First-principles data

According to PBE0-D3(BJ)//ωB97X-D3(BJ), the reactant complex of the gas-phase oxidative addition Mo(CH2CHCH2)Cp(CO) + CH3CH2I → Mo(CH2CHCH2)(C2H5)CpI(CO) (singlet) (remark: not checked against measurements) has an enthalpy at 298 K relative to the separated reactants of -104.3 kJ/mol.
According to PBE0-D3(BJ)//ωB97X-D3(BJ), an intermediate in the gas-phase ligand-exchange reaction Ni(CH2CHCH2)2 + BH3 → NiH(CH2CHCH2) + BH2CH2CHCH2 (singlet, with both the old and the new bonds) (remark: not checked against measurements) has an enthalpy at 298 K relative to the separated reactants of -119.2 kJ/mol.
According to r2SCAN-D4//ωB97X-D3(BJ), the reactant complex of the gas-phase reaction Ru(dmbd)(CO)2 + Si(NH2)4 → RuH(NHSi(NH2)3)(dmbd)(CO)2 (singlet; second reactant: a molecular model of an amino group; surface modeled: silicon nitride; dmbd: 2,3-dimethylbutadiene) (remark: not checked against measurements) has an enthalpy at 298 K relative to the separated reactants of -111.6 kJ/mol.
At the PBE0-D3(BJ)//ωB97X-D3(BJ) level, the reactant complex of the gas-phase abstraction Ru(PhEt)(chd) + OH → Ru(cyclo[CH2CHCHCHCHCH])(PhEt) + H2O (doublet; PhEt: ethylbenzene, chd: 1,3-cyclohexadiene) (remark: not checked against measurements) shows an enthalpy at 298 K relative to the separated reactants of -138.4 kJ/mol.
At the PBE0-D3(BJ)//ωB97X-D3(BJ) level, the product adduct of CH3CHSH and Si(OH)(OSiH3)3 resulting from the gas-phase reaction between CH3CH2SH and Si(O)(OSiH3)3 (doublet; second reactant: a molecular model of a non-bridging oxygen, which is an Si-O radical; surface modeled: silica) (remark: not checked against measurements) shows an enthalpy at 298 K relative to the separated reactants of -148.1 kJ/mol.
At the ωB97M-V//ωB97X-D3(BJ) level, the reactant complex of the gas-phase abstraction Cu(iPr-amd) + Cl → Cu(CH3CH(CH2)NC(CH3)NCH(CH3)CH3) + HCl (doublet; iPr-amd: N,N'-diisopropylacetamidinate) (remark: not checked against measurements) shows an enthalpy at 298 K relative to the separated reactants of -323.3 kJ/mol.
At the ωB97M-V//ωB97X-D3(BJ) level, the reactant complex of the gas-phase reaction Hf(CH3O)(MeCp)2(CH3) + Si(OH)(NH2)3 → Hf(OSi(NH2)3)(CH3O)(MeCp)2 + CH4 (singlet; second reactant: a molecular model of a silanol on nitride; surface modeled: silicon nitride) (remark: not checked against measurements) shows an enthalpy at 298 K relative to the separated reactants of -40.7 kJ/mol.
At the ωB97M-V//ωB97X-D3(BJ) level, the reactant complex of the gas-phase reaction RuCp2 + Si(OH)3(Si(OH)3) → Ru(Si(OH)3)Cp + Si(OH)3(cyclo[CHCHCHCHCH]) (singlet; second reactant: a molecular model of an oxygen vacancy, which is an Si-Si bond; surface modeled: silica) (remark: not checked against measurements) shows an enthalpy at 298 K relative to the separated reactants of -42.3 kJ/mol.